First-principles data

Ba3ScBi3 (010) (P21/c, No. 14) (terminated by Bi over Ba, half a layer of Ba, half a layer of Ba and ScBi2, from the bulk band edges) was studied in r2SCAN+rVV10, where its ionization potential equals 3.51 eV.
Within r2SCAN+rVV10, the (011) surface of BaTeS3 (Pnma) (ending in half a plane of Te over S, from the bulk band edges) is found to have an ionization potential of 5.55 eV.
The (001) surface of Tl3PS4 (Pnma) (ending in Tl over S, 2 S (out of PS2), P (out of PS2) and 2 Tl, from the bulk band edges) was studied in r2SCAN+rVV10, where its ionization potential equals 5.56 eV.
Within r2SCAN meta-GGA, BaNb4O11 (10-12) (P6322, No. 182) (terminated by O over O and 2 Nb, from the bulk band edges) is found to have an ionization potential of 6.70 eV.
Within HSE06 hybrid DFT, Ba2InSbSe5 (100) (Cmc21, No. 36) (terminated by Ba2InSbSe5 over Ba2InSbSe5, from the bulk band edges) is found to have an ionization potential of 4.76 eV.
Within HSE06 hybrid DFT, CaS3O10 (010) (P21/c, No. 14) (terminated by O (out of SO) over O, O, S (out of SO) and SO, from the bulk band edges) is found to have an ionization potential of 10.00 eV.
The (001) surface of Ag(NH3)Br (P21/m) (ending in H over 2 H, from the bulk band edges) was studied in r2SCAN+rVV10, where its ionization potential equals 5.04 eV.
Within HSE06 hybrid DFT, Zn2SiO4 phase II (110) (terminated by O over O and Zn, from the bulk band edges) is found to have an ionization potential of 9.64 eV.
CaIn2O4 (100) (Fd-3m, No. 227) (terminated by half a layer of Ca over 2 O, from the bulk band edges) was studied in r2SCAN meta-GGA, where its ionization potential equals 5.88 eV.
Cu2HfTe3 (40-1) (C2/m, No. 12) (terminated by Te over Cu, from the bulk band edges) was studied in r2SCAN meta-GGA, where its ionization potential equals 4.56 eV.
Within HSE06 hybrid DFT, BaSr3Ti4O12 (100) (I4mm, No. 107) (terminated by Ti4O8 over BaSr3O4, from the bulk band edges) is found to have an ionization potential of 7.20 eV.
Eu3As2S8 (0001) (R-3c, No. 167) (terminated by As over 3 S, from the bulk band edges) was studied in r2SCAN+rVV10, where its ionization potential equals 5.43 eV.
Within HSE06 hybrid DFT, double perovskite Ba2MgUO6 (100) (terminated by half a layer of Ba2O2 over MgUO4, from the bulk band edges) is found to have an ionization potential of 4.93 eV.
ScAsS3 (103) (Pnma, No. 62) (terminated by S over As, S, 2 S, S, ScS and ScAs, from the bulk band edges) was studied in r2SCAN+rVV10, where its ionization potential equals 5.86 eV.
Within r2SCAN meta-GGA, Zn4B6O12Te (110) (I-43m, No. 217) (terminated by half a layer of B over 2 O, from the bulk band edges) is found to have an ionization potential of 7.34 eV.
Within r2SCAN meta-GGA, HfS2 (101) (P21/m, No. 11) (terminated by S over S and Hf, from the bulk band edges) is found to have an ionization potential of 6.67 eV.
Ge(TeO3)2 (001) (P21/c, No. 14) (terminated by O over Te, from the bulk band edges) was studied in HSE06 hybrid DFT, where its ionization potential equals 8.17 eV.
Within r2SCAN meta-GGA, LaEr3S6 (100) (P21/m, No. 11) (terminated by S over Er, S and S, from the bulk band edges) (remark: 4f levels left out) is found to have an ionization potential of 5.40 eV.
Within r2SCAN meta-GGA, SrZrO3 (010) (Cmcm, No. 63) (terminated by O over Zr2O2, from the bulk band edges) is found to have an ionization potential of 5.89 eV.
Within r2SCAN+rVV10, PbSnTe2 (10-14) (R3m, No. 160) (terminated by Pb over Te, from the bulk band edges) is found to have an ionization potential of 4.43 eV.
Within HSE06 hybrid DFT, the (001) surface of NaMgF3 (Pnma) (ending in 2 F over F, from the bulk band edges) is found to have an ionization potential of 10.14 eV.
Within HSE06 hybrid DFT, C16H20CoN14S2 (101) (P-1, No. 2) (terminated by S over H, half a layer of H4N2, 2 C, C2HN and H, from the bulk band edges) is found to have an ionization potential of 6.20 eV.
Within r2SCAN meta-GGA, AgCuAl2O4 (0001) (P-6m2, No. 187) (terminated by half a layer of Ag over O, from the bulk band edges) is found to have an ionization potential of 3.85 eV.
Within HSE06 hybrid DFT, La2CrN4 (101) (Pnma, No. 62) (terminated by 2 N over La, from the bulk band edges) is found to have an ionization potential of 4.39 eV.